Simulation summary

At the PET-OMat-S (machine-learned potential) level, Ti6NbN7 (R-3m) (P = 9 GPa) shows a volume per atom of 9.5 Å3/atom.